Formula	Space group	Case	Functional	Remark	Result
c-In₂O₃	-	Si_In–Oᵢ, charge +1, C1 symmetry, further mode above the host's phonon bands: the only one, largest on an O with 3 In as neighbours	r²SCAN	-	harmonic wavenumber 651 cm-1
β-Si3N4(0001) with 6.0 NH2 and 6.0 NH per nm²	-	band of the antisymmetric Si-N stretch of NH bonded to two Si (one mode per cell) at the reacting site before the step N-H* + HfCl4 → N-HfCl3* + HCl, 1.5 nm² cell	GGA-PBEsol	such values missed their lab check in r2SCAN+rVV10; less sure, as it couples to atoms that were held	harmonic wavenumber 933 cm-1
cubic MgO	Fm-3m, #225	N_O–Na_Mg, charge +4, Cs symmetry, local vibrational mode: the 2nd highest of 3	HSE06 at r²SCAN's lattice	its lab check passed, but had no case like this	harmonic wavenumber 899 cm-1
amorphous SiO₂ with a surface OH density of 4.1 nm⁻²	-	band of the N-C stretch of CH2 bonded to C and N (mixed with the rock of CH3 bonded to C; C-C stretch of CH3 bonded to C; the lower in wavenumber of 2 such; one mode per cell) at the reacting site before the step (O)2Hf(NEtMe)2* + H2O → (O)2Hf(NEtMe)(OH)* + HNEtMe (earlier: Hf(NEtMe)4 binds at O-H and loses NEtMe as HNEtMe, then the grafted group loses NEtMe as HNEtMe to another O-H), cell area 1.5 nm²	GGA-PBEsol	such values missed their lab check in r2SCAN+rVV10; one small patch, and a learned potential made the glass	harmonic wavenumber 866 cm-1
H-terminated Si(100)-(2×1) (one H per dimer atom)	-	band of the C-C stretch of CH3 bonded to C (mixed with the N-C stretch of CH2 bonded to C and N; Si-N stretch of N bonded to two C and Si; the lower in wavenumber of 2 such; one mode per cell) at the reacting site after the step Si-H* + Hf(NEtMe)4 → Si-NEtMe* + HfH(NEtMe)3, cell area 1.2 nm²	r²SCAN+rVV10	the product may have lower forms	harmonic wavenumber 918 cm-1; harmonic wavenumber with D in place of H 764 cm-1
hydroxylated m-HfO₂(001) surface at a bridging OH coverage of 7.6 nm⁻²	-	band of the bend of OH bonded to two Hf (the 4th highest in wavenumber of 5 such; 2 modes per cell) at the reacting site after the step O-H* + (O)2HfCl2* → (O)3HfCl* + HCl (earlier: HfCl4 binds at O-H and loses Cl as HCl, then the grafted group loses Cl as HCl to another O-H; one surface proton had also moved), cell area 1.1 nm²	rev-vdW-DF2	such values missed their lab check in r2SCAN+rVV10; the product may have lower forms	harmonic wavenumber (intensity-weighted mean) 818 cm-1
α-Ge	-	As_Ge–B_Ge, at the measured lattice, charge 0, C3v symmetry, local vibrational mode: the highest of 2, 2-fold degenerate	r²SCAN	-	harmonic wavenumber 537 cm-1; harmonic wavenumber (64-site cell, one k-point) 546 cm-1; harmonic wavenumber (¹⁰B in place of ¹¹B at the defect's B) 561 cm-1
OH/H-terminated AlN(10-10) (one OH on each surface Al, one H on each surface N)	-	band of the umbrella of CH3 bonded to Si (3 modes per cell) at the reacting site after the step O-H* + SiMe3(NMe2) → O-SiMe3* + HNMe2, cell area 0.9 nm²	GGA-PBEsol	the product may have lower forms	harmonic wavenumber (intensity-weighted mean) 1199 cm-1
OH-terminated α-Al₂O₃(0001) with 15.3 bridging OH nm⁻²	-	band of the symmetric C-H stretch of CH3 bonded to O (2 modes per cell) at the reacting site after the step O-H* + SiPh(OMe)3 → O-SiPh(OMe)2* + MeOH, cell area 1.4 nm²	GGA-PBEsol	such values missed their lab check in r2SCAN+rVV10; the product may have lower forms	harmonic wavenumber (intensity-weighted mean) 2924 cm-1
otherwise H-covered Si0.5Ge0.5(001)-2×1	-	band of the umbrella of GeH3 bonded to Si (2 modes per cell) at the reacting site after the step Ge2H6(g) → GeH3* + GeH3* (at the two atoms of one dimer (bare Si and bare Si)), 2.5 nm² cell	GGA-PBEsol	the product may have lower forms	harmonic wavenumber (intensity-weighted mean) 734 cm-1
bare Ru(0001)	-	band of the skeletal bend at CH bonded to two C and Ru (mixed with the Ru-C stretch of CH bonded to two C and Ru; the lower in wavenumber of 2 such; 2 modes per cell) at the reacting site before the step C5H5* + H* → CpH (earlier: CpH dissociates at a bond to H), 1.0 nm² cell	r²SCAN+rVV10	such values missed their lab check in r2SCAN+rVV10	harmonic wavenumber (intensity-weighted mean) 607 cm-1
bare W(110)	-	band of the bend of CH bonded to two C and W (mixed with the C-C stretch of CH bonded to two C and W; the 4th highest in wavenumber of 7 such; 2 modes per cell) at the reacting site after the step aniline → NHPh* + H* (aniline dissociates at a bond to H), 1.1 nm² cell	r²SCAN+rVV10	such values missed their lab check in r2SCAN+rVV10; the product may have lower forms	harmonic wavenumber (intensity-weighted mean) 962 cm-1; harmonic wavenumber with D in place of H 794 cm-1
bare (110)-oriented Mo	-	band of the torsion of CH3 bonded to three Mo (mixed with the rock of CH3 bonded to three Mo; one mode per cell) at the reacting site after the step AlMe2(OiPr) → AlMe(OiPr)* + Me*, cell area 1.1 nm²	GGA-PBEsol	such values missed their lab check in r2SCAN+rVV10; the product may have lower forms	harmonic wavenumber 456 cm-1
zinc-blende InP	-	Be_In–Va_P, charge +2, C3v symmetry, further mode above the host's phonon bands: the 2nd highest of 2 calculated, largest on a P with 4 In as neighbours	r²SCAN	the defect has a further local mode, which wasn't calculated; further local modes may be missing	harmonic wavenumber 355 cm-1
amorphous InGaZnO₄ with a surface OH density of 6.9 nm⁻²	-	loss peak (mostly the O-H stretch of weakly hydrogen-bonded OH bonded to two Zn; the lower in wavenumber of 2 such) in the infrared difference spectrum (after less before, reacting groups only, field normal to the surface, 20 cm-1 line width) of the step O-MoO2Cl* + H2O → O-MoO2(OH)* + HCl (earlier: MoO2Cl2 binds at O-H and loses Cl as HCl), cell area 1.2 nm²	r²SCAN+rVV10	such values missed their lab check in r2SCAN+rVV10; one small patch, and a learned potential made the glass; the product may have lower forms	harmonic wavenumber 3688 cm-1
hydroxylated hexagonal La2O3(0001), with 10.0 OH per nm²	-	band of the bend of OH bonded to Hf and two La (the 3rd highest in wavenumber of 3 such; one mode per cell) at the reacting site after the step O-H* + HfCl4 → O-HfCl3* + HCl, 1.2 nm² cell	r²SCAN+rVV10	such values missed their lab check in r2SCAN+rVV10; one of several forms of this termination; the product may have lower forms	harmonic wavenumber 748 cm-1; harmonic wavenumber with D in place of H 551 cm-1
bare (111)-oriented Ir	-	band of the C-C stretch of CH bonded to two C and Ru (the lower in wavenumber of 2 such; one mode per cell) at the reacting site after the step RuCp2 → Ru(C5H5)* + C5H5*, cell area 1.0 nm²	r²SCAN+rVV10	such values missed their lab check in r2SCAN+rVV10; the product may have lower forms	harmonic wavenumber 1128 cm-1; harmonic wavenumber with D in place of H 1071 cm-1
clean Si0.25Ge0.75(001)-2×1	-	band of the bend of SiH bonded to two Ge and Si (2 modes per cell) at the reacting site after the step SiH3CH3(g) → SiH2CH3* + H* (at the two atoms of one dimer (bare Si and bare Si)), 2.5 nm² cell	r²SCAN+rVV10	the product may have lower forms	harmonic wavenumber (intensity-weighted mean) 613 cm-1; harmonic wavenumber with D in place of H 457 cm-1